First-principles data

We ran HSE06-D3(BJ)//r2SCAN+rVV10 with a CCSD(T) cluster correction on the etch step (*O)2Si(OH)2 + H2O(g) + H2O(g) → (*O)Si(OH)3 + *OH + H2O(g) (H2O breaking the Si-O back bond, with a second H2O as the proton's relay) on α-quartz SiO₂(0001) with a silanol number of 9.7 OH/nm² (all geminal) (1.44 nm² supercell) (remark: r2SCAN+rVV10 missed its lab check on barriers) and found that its activation barrier (from the adsorbed state) is 2.12 eV, its transition-state energy (relative to the separated reactants) is 1.09 eV and its reverse barrier (from the adsorbed products) is 0.69 eV.
We ran HSE06-D3(BJ)//r2SCAN+rVV10 on the reaction InCp → In* + C5H5* (InCp = (cyclopentadienyl)indium) on amorphous Al₂O₃ with 7.2×10¹⁴ OH/cm² (1.11 nm² surface unit cell) (remark: r2SCAN+rVV10 missed its lab check on barriers; a higher saddle may lie on the way; one patch of a glass that a learned potential made; other bonds change too; the adsorbed molecule has a nearly broken bond; the slab has a lower form) and found that its activation barrier (from the adsorbed state) is 0.80 eV.
When the ligand transfer F* + Hacac → acac* + HF, which hands acac to a top Hf atom (originally bonded to 6 F) on amorphous HfF₄ (surface unit cell of 1.39 nm²) is calculated with rev-vdW-DF2//r2SCAN+rVV10 (remark: r2SCAN+rVV10 missed its lab check on barriers; a higher saddle may lie on the way; one site of one small amorphous model), the activation barrier (from the adsorbed state) is 0.77 eV, the transition-state energy (relative to the separated reactants) is -0.73 eV, the reverse barrier (from the adsorbed products) is 0.14 eV and the overall barrier (largest rise from any state to a later one, desorption included) is 0.88 eV.
We ran HSE06-D3(BJ)//r2SCAN+rVV10 on the reaction Ge2H6 → GeH2(GeH3)* + H* on Si₀.₅Ge₀.₅(100)-(2×1) with the dangling bond of each dimer atom saturated by one Cl (1.22 nm² surface unit cell) (remark: r2SCAN+rVV10 missed its lab check on barriers; a lower, reacted state exists; one random arrangement of the alloy) and found that its activation barrier (from the adsorbed state) is 1.64 eV.
When the reaction SiH2(g) → SiH2* (addition to dangling bonds; the Si atom bridges the two sites) at neighbouring atoms of two dimers in one row (bare Si and bare Si) on clean Si(001)-(2×1) surface (surface cell area 2.36 nm²) is calculated with rev-vdW-DF2//r2SCAN+rVV10 (remark: r2SCAN+rVV10 missed its lab check on barriers; a lower path may exist; a state with two lone dangling bonds may have a lower, spin-polarized form), the activation barrier (from the adsorbed state) is 1.01 eV and the reverse barrier is 0.82 eV.
We ran optB88-vdW//r2SCAN+rVV10 on the reaction HfCl4 → HfCl3* + Cl* (with one of the surface's OH pulled off it and onto the Hf) on Cu₂O(100) with a bridging OH density of 5.6 nm⁻², as a model of the native oxide on Cu (1.43 nm² surface unit cell) (remark: r2SCAN+rVV10 missed its lab check on barriers; a lower path may exist) and found that its activation barrier (from the adsorbed state) is 0.56 eV and its transition-state energy (relative to the separated reactants) is -0.98 eV.
When the reaction Ru(EtCp)* + H2 → RuH(EtCp)* + H* (with that H on an atom that held the fragment) on amorphous Si3N4 with 4.3 NH2 and 4.3 NH per nm², carrying the product of N-H* + Ru(EtCp)(dmpd) → N-Ru(EtCp)* + Hdmpd (1.16 nm² surface unit cell) is calculated with ωB97M-V//r2SCAN+rVV10 (remark: not checked against measurements; a higher saddle may lie on the way; an unconfirmed saddle; includes a rearrangement of the surface; its edge-sharing tetrahedra may be unusually reactive; one patch of a glass that a learned potential made; the precursor's own reaction is doubtful; the reference surface relaxed to a lower form; the slab has a lower form), the activation barrier (from the adsorbed state) is 0.87 eV.
We ran r2SCAN+rVV10 on the reaction In(CH3)3(g) + NH2* → NH(In(CH3)2)* + CH4(g) (exchange with a surface group; the two bonds swap partners) at a surface In atom on otherwise hydrogen-covered InN(0001) surface (H adatoms at 0.75 per surface atom, one of them on an adjacent In, 1.30 nm² cell) (remark: not checked against measurements; a lower path may exist; the surface rearranged as it relaxed) and found that its activation barrier (from the adsorbed state) is 1.11 eV, its transition-state energy (relative to the separated reactants) is 0.48 eV, its reverse barrier (from the adsorbed products) is 2.08 eV and its overall barrier (largest rise from any state to a later one, desorption included) is 1.11 eV.
When the reaction APTES → C9H22NO3Si* + H* (by C-H scission; APTES = (3-aminopropyl)triethoxysilane) on clean ruthenium (0001) surface (1.01 nm² surface unit cell) is calculated with rev-vdW-DF2//r2SCAN+rVV10 (remark: r2SCAN+rVV10 missed its lab check on barriers; crowded by its periodic images), the activation barrier (from the adsorbed state) is 0.44 eV and the transition-state energy (relative to the separated reactants) is -1.68 eV.
We ran rev-vdW-DF2//r2SCAN+rVV10 on the reaction Ge2H6 → GeH3* + GeH3* on clean p(2×2)-reconstructed Ge(100) surface with asymmetric dimers (1.28 nm² surface unit cell) (remark: r2SCAN+rVV10 missed its lab check on barriers; a lower path may exist) and found that its activation barrier (from the adsorbed state) is 0.87 eV and its transition-state energy (relative to the separated reactants) is 0.38 eV.
When the reaction N-H* + AlMe2(OiPr) → N-AlMe(OiPr)* + CH4 (first ligand exchange) on AlN(101̄0) with NH₂ on every surface Al and H on every surface N, one per atom (surface cell area 0.93 nm²) is calculated with RPBE//r2SCAN+rVV10 (remark: r2SCAN+rVV10 missed its lab check on barriers; a higher saddle may lie on the way; other bonds change too), the activation barrier (from the adsorbed state) is 0.95 eV, the transition-state energy (relative to the separated reactants) is 0.79 eV and the reverse barrier (from the adsorbed products) is 2.02 eV.
When the reaction C4H12NSi* + H2 → C4H13NSi + H* at a full inhibitor layer of bis(dimethylamino)dimethylsilane (bound by SiMe2(NMe2)2 + H* → SiC4H12N* + C2H7N; 2.0 per nm²) on amorphous TiO₂ with 4.1×10¹⁴ OH/cm² (1.46 nm² surface unit cell) is calculated with optB88-vdW//r2SCAN+rVV10 (remark: r2SCAN+rVV10 missed its lab check on layers' densities and losses; one patch of a glass that a learned potential made; the saddle covers only part of the step), the activation barrier (from the adsorbed state) is 2.18 eV and the transition-state energy (relative to the separated reactants) is 2.09 eV.
When the etch step CH3Cl(g) → CH3 (on 1 O and 1 Sr) + Cl (on 2 Sr) (CH3Cl breaking its C-Cl bond) on bare (001) face of tetragonal-phase SrTiO₃, terminated by a SrO plane (surface unit cell of 1.21 nm²) is calculated with ωB97M-V//r2SCAN+rVV10 (remark: not checked against measurements), the activation barrier (from the adsorbed state) is 1.35 eV, the transition-state energy (relative to the separated reactants) is 0.89 eV and the reverse barrier is 2.83 eV.
When the reaction toluidine → C7H8N* + H* (by C-H scission; toluidine = p-toluidine) on clean tungsten (110) surface (1.13 nm² surface unit cell) is calculated with RPBE//r2SCAN+rVV10 (remark: r2SCAN+rVV10 missed its lab check on barriers), the activation barrier (from the adsorbed state) is 0.80 eV and the transition-state energy (relative to the separated reactants) is -0.46 eV.
When the reaction O-H* + SiH2(NEt2)2 → O-SiH2(NEt2)* + HNEt2 (first ligand exchange) on hydroxylated m-HfO₂(1̄11), OH_t = 2.3 nm⁻² and OH_br = 2.3 nm⁻² (t = terminal, br = bridging) (surface cell area 1.31 nm²) is calculated with r2SCAN+rVV10 (remark: this method missed its lab check on barriers; a barrierless path may exist; a higher saddle may lie on the way; a lower path may exist; the reference surface relaxed to a lower form), the activation barrier (from the adsorbed state) is 0.22 eV, the transition-state energy (relative to the separated reactants) is -1.09 eV and the overall barrier (largest rise from any state to a later one, desorption included) is 1.05 eV.
When the etch step HF(g) → F (on 1 Pt) + H (on 1 Pt) (HF breaking its H-F bond) on bare Pt(111) (1.07 nm² cell) is calculated with r2SCAN+rVV10 (remark: not checked against measurements; its electronic state is in doubt), the activation barrier (from the adsorbed state) is 0.74 eV, the transition-state energy (relative to the separated reactants) is 0.50 eV, the reverse barrier is 0.34 eV and the overall barrier (largest rise from any state to a later one) is 0.74 eV.
When the reaction PhSH → SH* + C6H5* (PhSH = benzenethiol) on clean copper (111) surface (0.88 nm² surface unit cell) is calculated with optB88-vdW//r2SCAN+rVV10 (remark: r2SCAN+rVV10 missed its lab check on barriers), the activation barrier (from the adsorbed state) is 1.22 eV and the transition-state energy (relative to the separated reactants) is 0.25 eV.
We ran r2SCAN+rVV10 on the reaction SiH2Cl2(g) → SiH2Cl* + Cl* (dissociative adsorption) at two neighbouring top atoms (bare C and bare C) on 4H-SiC(0001̄) with all other sites capped by H (surface cell area 0.98 nm²) (remark: this method missed its lab check on barriers; a barrierless path may exist; a spin crossing wasn't calculated; its electronic state is in doubt) and found that its activation barrier (from the adsorbed state) is 0.42 eV, its transition-state energy (relative to the separated reactants) is 0.05 eV, its reverse barrier is 2.83 eV and its overall barrier (largest rise from any state to a later one) is 0.42 eV.
When the reaction Br* + H* → HBr (ligand's removal by adsorbed hydrogen; following HBr → Br* + H*) on adsorbate-free Ir(111) (surface cell area 1.02 nm²) is calculated with rev-vdW-DF2//r2SCAN+rVV10 (remark: not checked against measurements), the activation barrier is 1.37 eV, the reverse barrier (from the adsorbed products) is 0.01 eV and the overall barrier (largest rise from any state to a later one, desorption included) is 1.71 eV.
When the etch step *In + *OH + HF(g) + H2O(g) → *In-F + H2O(g) + H2O(g) (HF turning OH into H2O, with H2O as the proton's relay, with its F going to In) on OH-covered amorphous InGaZnO₄ (6.9 nm⁻²) (surface unit cell of 1.16 nm²) is calculated with r2SCAN+rVV10 (remark: not checked against measurements; a barrierless path may exist; a higher saddle may lie on the way; one patch of a glass that a learned potential made; the saddle covers only a later part of the step; the surface is metastable, as it has a lower form), the activation barrier (from the adsorbed state) is 0.15 eV, the transition-state energy (relative to the separated reactants) is -1.59 eV and the overall barrier (largest rise from any state to a later one, desorption included) is 1.33 eV.
When the reaction Sn (second layer) + Si (top layer) → Sn (top layer) + Si (second layer) (direct exchange between the top two layers; the two bonded atoms swap places directly, with no adatom or vacancy to help) on H-covered Si(001)-2×1 (surface cell area 2.36 nm²) is calculated with rev-vdW-DF2//r2SCAN+rVV10 (remark: not checked against measurements), the activation barrier is 2.77 eV, the reverse barrier is 2.74 eV and the overall barrier (largest rise from any state to a later one) is 2.77 eV.
We ran r2SCAN+rVV10 on the reaction Mg(C5H5)2(g) + NH2* → NH(MgC5H5)* + C5H6(g) (exchange with a surface group; the two bonds swap partners) at a surface Ga atom on In₀.₂₅Ga₀.₇₅N (101̄0) surface, otherwise clean (next to an H-covered N atom, in-plane cell area 1.39 nm²) (remark: not checked against measurements; a higher saddle may lie on the way; a lower path may exist; crowded by its periodic images; one random arrangement of the alloy; the saddle covers only a later part of the step) and found that its activation barrier (from the start of the path) is 1.78 eV, its transition-state energy (relative to the separated reactants) is -0.96 eV and its reverse barrier (from the adsorbed products) is 0.47 eV.
We ran HSE06-D3(BJ)//r2SCAN+rVV10 with a ωB97M-V cluster correction on the reaction Si2H6(g) → SiH3* + SiH3* (dissociative adsorption) at the two atoms of one dimer (bare Si and bare Si) on H-terminated Si₀.₂₅Ge₀.₇₅(001)-(2×1) apart from the reaction site, pseudomorphically strained to Si (−3.0%) (surface cell area 2.36 nm²) (remark: r2SCAN+rVV10 missed its lab check on barriers; one random arrangement of the alloy) and found that its activation barrier (from the adsorbed state) is 0.44 eV, its transition-state energy (relative to the separated reactants) is -0.17 eV, its reverse barrier is 2.57 eV and its overall barrier (largest rise from any state to a later one) is 0.44 eV.
We ran rev-vdW-DF2//r2SCAN+rVV10 on the reaction C5H7O2* + H2 → Hacac + H* at a full inhibitor layer of acetylacetone (enol) (bound by Hacac → C5H7O2* + ½ H2; 3.4 per nm²) on bare TiN(100) (1.78 nm² cell) (remark: r2SCAN+rVV10 missed its lab check on layers' densities and losses) and found that its activation barrier (from the adsorbed state) is 1.36 eV, its transition-state energy (relative to the separated reactants) is 1.19 eV, its reaction energy (from the separated reactants to the adsorbed products) is 1.17 eV, its reaction energy (from the separated reactants to the separated products) is 1.91 eV and its desorption energy of the gaseous product is 0.74 eV.